{"compound": "tetragonal Ti2MnPt2CuAl2", "space_group": "P-4m2", "method": "rev-vdW-DF2", "ΔHf [eV/atom]": -0.72}
{"compound": "Zr3Ti2Si3", "space_group": "Cmcm", "method": "PBEsol", "volume [Å^3/atom]": 17.5}